Calculations on Ge3Si2Sn5 (space group Cm, no. 8) with DFT (PBEsol) (remark: doubtful) yield a density of electronic states g(E) within roughly 0.2 eV on either side of the Fermi level of 0.052 states/eV per atom.

Calculations on C15 Bi2K with DFT (PBEsol) (remark: doubtful) yield a density of electronic states g(E) within roughly 0.2 eV on either side of the Fermi level of 0.618 states/eV per atom.

Calculations on CuSn4 (space group Ccce, no. 68) (uniaxial [010] strain of -2%) with WC yield a density of electronic states g(E) within roughly 0.2 eV on either side of the Fermi level of 0.453 states/eV per atom.

With r2SCAN meta-GGA, we obtain for Al3Pt2 (space group P-3m1, no. 164) (biaxially strained by -2.4% in the (0001) plane) a density of electronic states g(E) within roughly 0.2 eV on either side of the Fermi level of 0.157 states/eV per atom, a strain-induced change in total energy of 18.05 meV/atom and a mean in-plane stress (negative in compression) of -7.645 GPa.

Calculations on Ti4VN5 (space group R-3m) with r2SCAN meta-GGA yield a density of electronic states g(E) within roughly 0.2 eV on either side of the Fermi level of 0.453 states/eV per atom.

With optB88-vdW, we obtain for CaClMoTe2 (space group I-4m2, no. 119) a density of electronic states g(E) within roughly 0.2 eV on either side of the Fermi level of 0.813 states/eV per atom.

Calculations on BaNbO6PbSr (space group Pmmm, no. 47) with LAK yield a density of electronic states g(E) within roughly 0.2 eV on either side of the Fermi level of 0.051 states/eV per atom.

With RPBE, we obtain for GaPb (space group I-4m2, no. 119) a density of electronic states g(E) within roughly 0.2 eV on either side of the Fermi level of 0.591 states/eV per atom and an average vF of 10.23 10⁵ m/s.

Calculations on rock-salt hafnium(III) nitride with DFT-LDA yield a density of electronic states g(E) within roughly 0.2 eV on either side of the Fermi level of 0.298 states/eV per atom.

Calculations on HfZr3N4 (space group R-3m) with r2SCAN meta-GGA yield a density of electronic states g(E) within roughly 0.2 eV on either side of the Fermi level of 0.288 states/eV per atom.

Calculations on C2VW (space group Pmm2, no. 25) with revTPSS yield a density of electronic states g(E) within roughly 0.2 eV on either side of the Fermi level of 0.716 states/eV per atom and an average vF of 3.070 10⁵ m/s.

With DFT-LDA, we obtain for InCu3O2 (space group R-3m) (+3.6% biaxial strain in the (0001) plane) a density of electronic states g(E) within roughly 0.2 eV on either side of the Fermi level of 0.063 states/eV per atom, a strain-induced change in total energy of 5.512 meV/atom and a mean in-plane stress (negative in compression) of 1.558 GPa.

Calculations on Au3Ni (space group Pm-3m, no. 221) (keeping the Pt3Ni lattice) with rSCAN (remark: doubtful) yield a density of electronic states g(E) within roughly 0.2 eV on either side of the Fermi level of 0.449 states/eV per atom.

Calculations on NiAgIn (space group P63/mmc) with WC yield a density of electronic states g(E) within roughly 0.2 eV on either side of the Fermi level of 0.535 states/eV per atom.

With DFT-LDA, we obtain for TiV2 (space group Fd-3m, no. 227) a density of electronic states g(E) within roughly 0.2 eV on either side of the Fermi level of 2.384 states/eV per atom.

With DFT (PBE), we obtain for CaGeO6ScSr (space group F-43m, no. 216) a density of electronic states g(E) within roughly 0.2 eV on either side of the Fermi level of 0.473 states/eV per atom.